LaPdSn₃ (I4mm, no. 107) was studied in r²SCAN with the coupling to phonons, where its linear specific heat coefficient at the r2SCAN level equals 3.78 mJ/(mol K²).